Compound	Symmetry	Case	Theory	Result
Au8Ag2InSn	C2/m, no. 12	-	N12	density of states within about 0.4 eV of the Fermi level 0.272 states/eV per atom; energy of mixing from Au4AgIn and Au4AgSn in the C2/m structure -0.228 meV/atom
BaCa2Au2	Cmc21, no. 36	-	BLYP	density of states within about 0.4 eV of the Fermi level 0.689 states/eV per atom
Sr6RhPt	P-31c, no. 163	-	DFT (LDA)	density of states within about 0.4 eV of the Fermi level 0.626 states/eV per atom
MgScNi4	F-43m	Zn substituting for Ni, 1 in 16	DFT-PBEsol	density of states within about 0.4 eV of the Fermi level 0.770 states/eV per atom
Fe3Si	Fm-3m	Be substituting for Si, 1 in 8	DFT-HSE06	density of states within about 0.4 eV of the Fermi level 0.455 states/eV per atom; spin polarisation near the Fermi level -47.97 %; largest spin moment on one atom 3.041 μB
AgIn4SbSe8	R3m, no. 160	neutral Se monovacancy (next to 1 Ag and 3 In), 28-atom cell	vdW-DF2	density of states within about 0.4 eV of the Fermi level 0.203 states/eV per atom
Sc2MoGa5	I4mm, no. 107	Zr-for-Sc substitution, 1 in 8	DFT-r2SCAN	density of states within about 0.4 eV of the Fermi level 0.400 states/eV per atom
Nb3CrAl2C2	P3m1	neutral C vacancy (next to 6 Nb), 32-atom cell	DFT-r2SCAN	density of states within about 0.4 eV of the Fermi level 0.467 states/eV per atom
V2MoFe	P4/mmm	-	DFT-r2SCAN	density of states within about 0.4 eV of the Fermi level 0.713 states/eV per atom
ScNi2Al2	P4/nmm, no. 129	Ta-for-Sc substitution, 1 in 8	DFT-r2SCAN	density of states within about 0.4 eV of the Fermi level 0.630 states/eV per atom
Hf10MoGe5	Amm2	far pair	DFT-PBEsol	density of states within about 0.4 eV of the Fermi level 0.680 states/eV per atom
CoAu2AgIn	P3m1, no. 156	-	DFT-r2SCAN	density of states within about 0.4 eV of the Fermi level 0.395 states/eV per atom; spin polarisation near the Fermi level -28.02 %; largest spin moment on one atom 1.980 μB
Hf3ZrSb2As2	P3m1, no. 156	-	DFT-r2SCAN	density of states within about 0.4 eV of the Fermi level 0.285 states/eV per atom
Rh3Sn4	R-3m	Co substituting for Rh (next to 2 Rh and 6 Sn), 1 in 12	DFT-r2SCAN	density of states within about 0.4 eV of the Fermi level 0.484 states/eV per atom
Co2CuSi2	P4/mbm	Ga substituting for Si, 1 in 12	DFT-PBEsol	density of states within about 0.4 eV of the Fermi level 0.361 states/eV per atom
HfZn3Ga3	R-3m	Pb substituting for Ga, 1 in 12	DFT-HSE06	density of states within about 0.4 eV of the Fermi level 0.203 states/eV per atom